Calculated properties

1. Si–Co–Si-terminated CoSi2(111) dosed from the pristine state to 24.6 adsorbed O per nm², removal of one surface atom as Co(g), A = 1.10 nm² per surface cell: RPBE//r²SCAN+rVV10 (remark: not checked against measurements; a rebuilt layer, which a real surface needn't reach; an upper bound; the slab may be too thin) E_removal (easiest site found, any ligands from the surface) 4.61 eV
2. gallium dangling bond back-bonded to three nitrogen atoms near the interface of Al2O3 with the (0001) surface of Al0.25Ga0.75N, 0.9 Å into the Al0.25Ga0.75N from interface 1, the Ga face, (0001), of Al0.25Ga0.75N against Al2O3, total charge 0, reaction: Ga-H + NH3 → Ga-NH2 + H2: HSE06 + transition-state theory with a kT/h prefactor (remark: one path at one site in one model; an end point may not be fully relaxed; not checked against measurements) log10 of the ZPE-corrected reverse rate constant in s⁻¹ at 125 °C 5.6, log10 of the ZPE-corrected reverse rate constant in s⁻¹ at 400 °C 8.8
3. gaseous SnCl2(NMe3), name: dichloro(trimethylamine)tin: binary-encounter-Bethe (BEB) theory on Hartree-Fock orbitals with an ωB97M-V threshold (remark: this method missed its lab check) peak electron-impact total ionization cross section (TICS) 20.2 Å²
4. rutile SnO2 (P42/mnm), Nb on Sn's site next to Zn on Sn's site, in its lowest form at each charge: HSE (remark: not checked against measurements) (+1/0) thermodynamic transition level above the valence band edge 0.43 eV, shift per unit pressure of the (+1/0) defect level measured from the valence band edge, ET − EV -6 meV/GPa, pressure dependence of the (+1/0) level depth below EC, d(EC − ET)/dP 61 meV/GPa
5. α-cristobalite SiO2 (101) slab, NH2 coverage 4.9 nm⁻², etch step (*O)3SiF + HF(g) + NH3(g) → (*O)2SiF2 + *OH + NH3(g) (HF breaking the Si-O back bond, with NH3 as the proton's relay), 1.63 nm² slab model: HSE06-D3(BJ)//r²SCAN+rVV10 with a ωB97M-V cluster correction (remark: r2SCAN+rVV10 missed its lab check on barriers; a better way to the gas may need less; the surface is metastable, as it has a lower form) overall energy barrier (largest increase from any state to a subsequent one, including desorption) 1.18 eV
6. Pt atom inserted into amorphous Si2N2O, EF = (E_VBM + E_CBM)/2: PBEsol on r²SCAN geometries (remark: not checked against measurements; a learned potential made the glass; the guest binds to a flaw of the glass in some cells) charge state with the lowest formation energy 0.00 e
7. bixbyite In2O3, defect pair of a magnesium-for-indium substitution and a nitrogen-for-oxygen substitution (MgIn–NO), most stable configuration of each charge state: HSE (remark: the supercell may bias an open shell's anisotropy; not checked against measurements) lowest principal value of the elastic dipole tensor for q = +1, EF = E_VBM (positive = expansive) -4.4 eV, intermediate principal component of the defect elastic dipole in charge state +1, Fermi energy at the valence-band maximum, positive for a defect that expands the host 1.3 eV, highest principal component of the elastic dipole tensor, P_max (charge state +1, Fermi level at the valence band maximum, positive for expansion of the host) 3.1 eV
8. HfZrO4 (Pc), N on O's site next to W on Hf's site, polar orthorhombic phase, Hf and Zr in alternate (001) planes, charge 0, spin 1/2, on the O site with 2 Hf and 1 Zr at a mean 2.11 Å, about C1 symmetry, nucleus: O with 1 W at 1.99 Å and 2 Zr at 2.06 to 2.20 Å, 1.99 Å from the atom with the most spin: HSE ¹⁷O Fermi contact term 0.56 MHz, electron–nuclear dipolar coupling constant T for ¹⁷O (A∥ = A_iso + 2T) -6.63 MHz, nuclear quadrupole coupling constant of ¹⁷O -3.26 MHz, η 0.85, Voronoi spin population of the atom 0.054 electrons, atomic p spin population ρp (PAW sphere) 0.017 electrons
9. gas-phase dissociative electron attachment e⁻ + VH(OEt)3 → VH(OEt)2 + OEt⁻: PBE0-D3(BJ)//ωB97X-D3(BJ) (remark: not checked against measurements) thermochemical reaction threshold ΔE(0 K) 1.71 eV
10. N dangling bond backed by three Ga, with the N replaced by S, near the SiO2/polar GaN interfaces, interface 2 (SiO2 on N-polar GaN(000-1)), 1.1 Å into the GaN: HISS (remark: one site in one model; one charge is only metastable; the carrier is trapped on other atoms nearby; the same calculation in HSE06 missed its lab check) thermodynamic charge transition level ε(+2/+1) referenced to the GaN valence band maximum -0.23 eV
11. hydroxylated anatase TiO2(001), with 4.7 terminal OH per nm², reaction O-H* + ZrCl4 → O-ZrCl3* + HCl (first ligand exchange), 1.28 nm² cell: r²SCAN+rVV10 (remark: this method missed its lab check on barriers) forward reaction barrier from the adsorbed state 0.80 eV, ETS − E(separated reactants) -0.64 eV, overall energy barrier including desorption (largest rise from any state to a later one) 1.22 eV
12. 2H-AlN, defect pair of a calcium-for-aluminum substitution and a missing aluminum atom (CaAl–VAl), spin-polarized, total moment 0 μB at charge state 0 and 1 μB at charge state -1: HISS (remark: a lower electronic state was found; such values missed their lab check) E(q = 0, Req of q = -1) − E(q = 0, Req of q = 0) 1.26 eV, mean number of phonons emitted (Huang–Rhys factor) on relaxing in charge state 0 from the charge -1 geometry 18, effective harmonic phonon energy of the q = 0 potential energy curve in the 0/-1 configuration coordinate diagram 65 meV, E(q = -1, Req of q = 0) − E(q = -1, Req of q = -1) 1.25 eV, mean number of phonons emitted (Huang–Rhys factor) on relaxing in charge state -1 from the charge 0 geometry 19, effective harmonic phonon energy of the q = -1 potential energy curve in the 0/-1 configuration coordinate diagram 60 meV